Formula	Case	Method	Remark	Result
SiHCl3 adsorbed on Si-terminated NbSi2(10-12) precovered with 5.2 I per nm²	1.53 nm² cell	rev-vdW-DF2	the surface itself rearranges	sum of net atomic Bader charges over the adsorbate -0.05 e; adsorbate-induced work function change 0.08 eV; highest-frequency harmonic mode of the adsorbate 2213 cm⁻¹
CH$_2$C(O)CHCCH on Al/Ir-terminated IrAl(110) with 11.7 preadsorbed Al atoms/nm²	supercell area of 1.02 nm²	rev-vdW-DF2	the surface itself rearranges	sum of net atomic Bader charges over the adsorbate -3.31 e; adsorbate-induced work function change -0.44 eV; highest-frequency harmonic mode of the adsorbate 3088 cm⁻¹
Rh(C2H4)2Cp adsorbed on Rh(111) precovered with 7.6 CO per nm²	1.57 nm² cell	rev-vdW-DF2	-	sum of net atomic Bader charges over the adsorbate 0.54 e; adsorbate-induced work function change -1.45 eV; highest-frequency harmonic mode of the adsorbate 3134 cm⁻¹
SiF$_3$ adsorbed on Ru/Si-terminated CsCl-type RuSi(110) precovered with 3.1 Cl per nm²	supercell area of 0.97 nm²	rev-vdW-DF2	-	sum of net atomic Bader charges over the adsorbate -0.08 e; adsorbate-induced work function change 0.55 eV; highest-frequency harmonic mode of the adsorbate 854 cm⁻¹
atomic Si adsorbed on Ru(0001) precovered with 11.8 Si per nm²	1.02 nm² cell	rev-vdW-DF2	the layer has a lower arrangement that the search missed	sum of net atomic Bader charges over the adsorbate 0.21 e; adsorbate-induced work function change -0.10 eV; highest-frequency harmonic mode of the adsorbate 305 cm⁻¹
AlH3(N(CH3)3) adsorbed on Al-terminated Al3Ti(110) precovered with 3.6 CH3CH(CH3)O per nm²	supercell area of 1.4 nm²	rev-vdW-DF2	the layer rearranges into a higher form than its reference, and a lower one may exist	sum of net atomic Bader charges over the adsorbate -0.83 e; adsorbate-induced work function change -0.43 eV; highest-frequency harmonic mode of the adsorbate 3070 cm⁻¹
Pt(MeCp)Me3 adsorbed on GaN(0001), with NH2 on three in four of the top Ga atoms and NH3 on the rest	adsorbed without dissociation, 0.95/nm²	r2SCAN+rVV10	the slab has an unscreened polarization field	adsorbate charge state from Bader charge analysis (net charge, electron gain negative) -0.01 e; VL shift upon adsorption -0.17 eV
CO$_2$ adsorbed on Ir(111) already carrying 3.9 CO adsorbates per square nanometre	supercell area of 1.03 nm²	rev-vdW-DF2	-	sum of net atomic Bader charges over the adsorbate -0.02 e; adsorbate-induced work function change -0.04 eV; highest-frequency harmonic mode of the adsorbate 2334 cm⁻¹
H2O adsorbed on Mo(110) precovered with 1.7 C6H6 per nm²	1.75 nm² cell	rev-vdW-DF2	-	sum of net atomic Bader charges over the adsorbate -0.08 e; adsorbate-induced work function change -0.02 eV; highest-frequency harmonic mode of the adsorbate 3432 cm⁻¹
Ta(NtBu)(NEt2)3 adsorbed on Si0.5Ge0.5(100), with OH on each dimer's Si and H on its Ge, on alternate sides of the row	coverage 0.41 per nm², intact	r2SCAN+rVV10	one random arrangement of the alloy	adsorbate charge state from Bader charge analysis (net charge, electron gain negative) 0.08 e; VL shift upon adsorption -0.14 eV
CH$_3$C(CH$_3$)N on the Al/Cu-terminated (101) facet of the θ phase of CuAl$_2$	-	rev-vdW-DF2	-	sum of net atomic Bader charges over the adsorbate -0.73 e; ΔWF on adsorption, 1.41 nm² per adsorbate -0.62 eV; highest-frequency harmonic mode of the adsorbate 3034 cm⁻¹
SiH2CH3 adsorbed on Ni/Si-terminated NiSi(111) precovered with 8.6 CO per nm²	1.16 nm² cell	rev-vdW-DF2	the surface itself rearranges; the layer rearranges into a higher form than its reference, and a lower one may exist	sum of net atomic Bader charges over the adsorbate 0.29 e; adsorbate-induced work function change -0.20 eV; highest-frequency harmonic mode of the adsorbate 3050 cm⁻¹
iPrOH adsorbed on amorphous HfO2 with 6.7 F per nm²	adsorbed without dissociation, 0.84/nm²	r2SCAN+rVV10	one small patch, and a learned potential made the glass; the surface is metastable, as it has a lower form; a bond of the surface opens	adsorbate charge state from Bader charge analysis (net charge, electron gain negative) 0.09 e; VL shift upon adsorption -0.70 eV
atomic N adsorbed on Ge(110), with one H on each top Ge atom	surface coverage 0.74 /nm²	r2SCAN+rVV10	at best metastable, as a reacted form is lower in r2SCAN+rVV10; a bond of the surface opens	adsorbate charge state from Bader charge analysis (net charge, electron gain negative) -1.57 e; VL shift upon adsorption 0.01 eV; absolute value of the Hirshfeld magnetic moment on the adsorbate 0.05 μ_B
atomic Cl adsorbed on Ni-terminated δ-Ni$_2$Si(100) (axes b < a < c) precovered with 7.6 CH$_3$ per nm²	supercell area of 1.05 nm²	rev-vdW-DF2	the layer rearranges into a higher form than its reference, and a lower one may exist; the search may have missed a lower arrangement of the layer	sum of net atomic Bader charges over the adsorbate -0.56 e; adsorbate-induced work function change 0.50 eV; highest-frequency harmonic mode of the adsorbate 270 cm⁻¹
HCO adsorbed on silicon-terminated ZrSi$_2$(021) (lattice axes c < a < b)	-	rev-vdW-DF2	-	sum of net atomic Bader charges over the adsorbate -1.12 e; ΔWF on adsorption, 0.92 nm² per adsorbate -0.04 eV; highest-frequency harmonic mode of the adsorbate 2878 cm⁻¹